DFT results

formula; symmetry; system; theory; remark; result
tetragonal Co4FeGe3; No. 123; -; DFT-r2SCAN; -; formation energy -0.01 eV/atom
herzenbergite (tin(II) sulfide); -; +3% isotropic strain within the (001) plane; DFT (LDA); without LO-TO splitting; highest optical phonon frequency at Γ 274 cm-1
Pd3Au3Cu3In2Sn; P-1; -; DFT (LDA); -; average DOS within approximately ±0.4 eV of the Fermi level 0.373 states/eV per atom
rhombohedral GaScN2; No. 166; +2% [0001] uniaxial strain; DFT-r2SCAN; without LO-TO splitting; highest optical phonon frequency at Γ 646 cm-1
orthorhombic Al5P4As; No. 44; -; DFT-HSE06; -; computed electronic band gap 2.15 eV
cubic Al4NbZr; No. 216; -; DFT-r2SCAN; without LO-TO splitting; highest optical phonon frequency at Γ 524 cm-1
tetragonal Mo2Ge; No. 129; at the lattice parameters of Ti2Ge; DFT-PBEsol; -; frequency of the lowest Γ-point optical mode (negative values denote imaginary frequencies) 98.84 cm-1
rhombohedral SrGeF; No. 166; -; DFT-r2SCAN; -; formation energy -2.38 eV/atom